First-principles data

Task: estimate the CCSD(T)//ωB97X-D3(BJ) result for electron-impact dissociative attachment of IrCl2Br gas forming IrClBr and Cl⁻ (remark: not checked against measurements).
Answer: thermochemical threshold E<sub>th</sub>(0 K) -1.04 eV